DFT results

| formula | system | theory | remark | (+1/−1) level's depth below the conduction band minimum [eV] |
|---|---|---|---|---|
| substitutional N at the O site in low-density amorphous InGaZnO4 (ρ = 5.24 g/cm³) | at an O site with original bond lengths of 1.84 and 1.84 Å (Ga–O) and 2.04 Å (Zn–O) | HSE06 (relaxed in HSE06) | a learned potential made the glass; not checked against measurements, and a related check on crystals missed; the RPA puts such levels lower in energy; one site in one model | 0.80 |